[r²SCAN] SrMgIn6 (space group #123): magnitude of the Mg quadrupole coupling constant = 3.72 MHz, maximum magnesium nuclear quadrupole resonance (NQR) frequency = 1.12 MHz
[r²SCAN] Sr3NiIn3Ge2 (space group #189): magnitude of the Ni quadrupole coupling constant = 13.6 MHz, maximum nickel nuclear quadrupole resonance (NQR) frequency = 6.79 MHz, V_zz(In) = -10.0 ×10²¹ V/m², EFG asymmetry (In) = 0.12, magnitude of the In quadrupole coupling constant = 187 MHz, maximum indium nuclear quadrupole resonance (NQR) frequency = 31.2 MHz
[r2SCAN+rVV10] RbBiGeSe3 (space group #11): magnitude of the Bi quadrupole coupling constant = 35.8 MHz, maximum bismuth nuclear quadrupole resonance (NQR) frequency = 5.58 MHz, V_zz(Ge) = -9.10 ×10²¹ V/m², EFG asymmetry (Ge) = 0.20, magnitude of the Ge quadrupole coupling constant = 43.1 MHz, maximum germanium nuclear quadrupole resonance (NQR) frequency = 7.17 MHz
[r²SCAN] Sr2Pt3ZnSi4 (space group #115): magnitude of the Zn quadrupole coupling constant = 5.09 MHz, maximum zinc nuclear quadrupole resonance (NQR) frequency = 1.53 MHz
[r²SCAN] TiMnB3 (space group #63): magnitude of the Mn quadrupole coupling constant = 21.1 MHz, maximum manganese nuclear quadrupole resonance (NQR) frequency = 5.71 MHz
[r²SCAN] LaInAl (space group #71): magnitude of the In quadrupole coupling constant = 46.1 MHz, maximum indium nuclear quadrupole resonance (NQR) frequency = 7.22 MHz, V_zz(Al) = -0.67 ×10²¹ V/m², EFG asymmetry (Al) = 0.59, magnitude of the Al quadrupole coupling constant = 2.39 MHz, maximum aluminum nuclear quadrupole resonance (NQR) frequency = 0.676 MHz
[r²SCAN] SrMg3TiN4 (space group Cm): magnitude of the Ti quadrupole coupling constant = 25.5 MHz, maximum titanium nuclear quadrupole resonance (NQR) frequency = 5.29 MHz
[r²SCAN] CsNaAu (space group #139): magnitude of the Na quadrupole coupling constant = 3.71 MHz, maximum sodium nuclear quadrupole resonance (NQR) frequency = 1.86 MHz
[r²SCAN] MgCo2Ga2 (space group #127): magnitude of the Co quadrupole coupling constant = 46.7 MHz, maximum cobalt nuclear quadrupole resonance (NQR) frequency = 9.86 MHz, V_zz(Ga) = -3.77 ×10²¹ V/m², EFG asymmetry (Ga) = 0.60, magnitude of the Ga quadrupole coupling constant = 15.6 MHz, maximum gallium nuclear quadrupole resonance (NQR) frequency = 8.26 MHz
[r²SCAN] Ti2NbIr5 (space group #55): magnitude of the Nb quadrupole coupling constant = 37.8 MHz, maximum niobium nuclear quadrupole resonance (NQR) frequency = 5.90 MHz
[r²SCAN] Y5In2Bi (space group #140): magnitude of the Bi quadrupole coupling constant = 23.2 MHz, maximum bismuth nuclear quadrupole resonance (NQR) frequency = 3.87 MHz
[r²SCAN] HfNiIr (space group Cmcm): magnitude of the Ni quadrupole coupling constant = 5.15 MHz, maximum nickel nuclear quadrupole resonance (NQR) frequency = 2.85 MHz
[r²SCAN] CsSrGaF6 (space group #149): magnitude of the Sr quadrupole coupling constant = 69.1 MHz, maximum strontium nuclear quadrupole resonance (NQR) frequency = 11.5 MHz, V_zz(Ga) = 0.35 ×10²¹ V/m², EFG asymmetry (Ga) = 0.00, magnitude of the Ga quadrupole coupling constant = 1.45 MHz, maximum gallium nuclear quadrupole resonance (NQR) frequency = 0.725 MHz
[r²SCAN] CdGaAsS (space group #160): magnitude of the S quadrupole coupling constant = 7.78 MHz, maximum sulfur nuclear quadrupole resonance (NQR) frequency = 3.89 MHz
[r²SCAN] Zr2Ni4AlSi3 (space group #115): magnitude of the Al quadrupole coupling constant = 4.10 MHz, maximum aluminum nuclear quadrupole resonance (NQR) frequency = 1.23 MHz
[r²SCAN] YTiSbO6 (space group #163): magnitude of the O quadrupole coupling constant = 3.94 MHz, maximum oxygen nuclear quadrupole resonance (NQR) frequency = 1.12 MHz
[r²SCAN] MgAu6In (space group #139): magnitude of the In quadrupole coupling constant = 22.8 MHz, maximum indium nuclear quadrupole resonance (NQR) frequency = 3.80 MHz
[r2SCAN+rVV10] C2H6CdCl2N10 (space group #14): magnitude of the Cl quadrupole coupling constant = 10.9 MHz, maximum chlorine nuclear quadrupole resonance (NQR) frequency = 5.46 MHz
[r²SCAN] Y2NiSb (space group #62): magnitude of the Sb quadrupole coupling constant = 79.7 MHz, maximum antimony nuclear quadrupole resonance (NQR) frequency = 22.9 MHz
[r²SCAN] Nb4MoSb4 (space group #87): magnitude of the Mo quadrupole coupling constant = 2.70 MHz, maximum molybdenum nuclear quadrupole resonance (NQR) frequency = 0.809 MHz, V_zz(Sb) = -16.6 ×10²¹ V/m², EFG asymmetry (Sb) = 0.57, magnitude of the Sb quadrupole coupling constant = 218 MHz, maximum antimony nuclear quadrupole resonance (NQR) frequency = 61.8 MHz
[r2SCAN+rVV10] LaAsTe (space group #62): magnitude of the As quadrupole coupling constant = 227 MHz, maximum arsenic nuclear quadrupole resonance (NQR) frequency = 116 MHz, V_zz(Te) = 5.53 ×10²¹ V/m², EFG asymmetry (Te) = 0.06
[r²SCAN] CrCoP2 (space group #26): magnitude of the Co quadrupole coupling constant = 26.3 MHz, maximum cobalt nuclear quadrupole resonance (NQR) frequency = 5.62 MHz
[r²SCAN] UCuGa (space group #194): magnitude of the Ga quadrupole coupling constant = 11.2 MHz, maximum gallium nuclear quadrupole resonance (NQR) frequency = 5.60 MHz
[r²SCAN] NaLaScNbO6 (space group #12): magnitude of the La quadrupole coupling constant = 70.4 MHz, maximum lanthanum nuclear quadrupole resonance (NQR) frequency = 14.7 MHz, V_zz(Sc) = -0.109 ×10²¹ V/m², EFG asymmetry (Sc) = 0.93, magnitude of the Sc quadrupole coupling constant = 0.577 MHz, maximum scandium nuclear quadrupole resonance (NQR) frequency = 0.112 MHz